First-principles data

Ta8Cr (I4/mmm) by BEEF-vdW -> volume per atom 18 Å^3/atom
Ni5PdSi3 (Amm2) by MACE-MPA-0 (machine-learned potential) -> formation energy -0.5 eV atom⁻¹
Sr2In6Cd (P-3m1) by DFT-PBEsol -> formation energy -0.3 eV atom⁻¹
Ba2Pt2Pd2Sb3 (I-4m2) by DFT (LDA) -> DOS within ~0.2 eV of E_F 0.459 states/eV per atom
Sr2SH2 (I4/mmm) by DFT-PBEsol -> theoretical min. direct gap 2.568 eV
Sr2CdZnO2S2 (P3m1) by BLYP -> theoretical min. direct gap 1.995 eV
Pt5SnSb (P4/mmm) by rSCAN (remark: doubtful: it includes the strain energy of another functional's geometry) -> formation energy -0.3 eV atom⁻¹
Cu4Cd2SnSiS2Se6 (Cm), +3% uniaxial strain along [001] by r2SCAN0 -> theoretical min. direct gap 2.019 eV
Fe4Ni5 (I4/m), at 10 GPa by DFT-PBEsol -> DOS within ~0.2 eV of E_F 1.009 states/eV per atom, spin polarization near E_F -45.44 %, max. atomic spin moment m_s 2.492 Bohr magnetons
Na4Y2ScInS8 (C2/m) by rVV10 -> theoretical E_g 1.1 eV
NaBaVF6 (P312) by DFT-PBEsol -> shear modulus (VRH average) 18.36 GPa, aggregate Young's modulus Y (VRH) 49.20 GPa, c11 71.88 GPa, c12 42.23 GPa, c13 41.63 GPa, c33 66.53 GPa
SrCaPd2CuGe3 (P1), +2% uniaxial strain along [001], other dimensions held by DFT-r2SCAN -> mean nearest-neighbour distance 2.656 Å, shortest Cu–neighbor distance in the first coordination shell 2.404 Å, longest Cu–neighbour distance in the first coordination sphere 2.449 Å